DFT results

Within r²SCAN+rVV10, an isolated Pd atom adsorbed on the bare (10-10) facet of wurtzite ZnO is found to have a closest O separation at the energetically most favourable adsorption site of 2.05 Å, a height above the topmost atom of the clean surface at the most stable adsorption site of 1.57 Å, a Bader charge at the most stable site of 0.07 e and an absolute Hirshfeld spin moment of the adatom at its most stable site of 0.00 Bohr magnetons. Zr/MgO(100) (single adatom, bare surface) was studied in r²SCAN+rVV10 (remark: functionals disagree on its spin), where its minimum adatom–O distance at the TS of the lowest-barrier hop equals 2.42 Å, its height above the topmost atom of the clean surface at the saddle point of the lowest-barrier hop equals 2.14 Å, its Bader charge at the transition state for the most favourable hop equals 0.08 e and its unsigned Hirshfeld spin moment of the adatom in the transition state for the easiest hop equals 1.72 Bohr magnetons.